Calculated properties

compound  symmetry  case  method  surface energy [J/m2]
VCrSi₄  P2, No. 3  (122̄) facet  DFT (r2SCAN)  1.95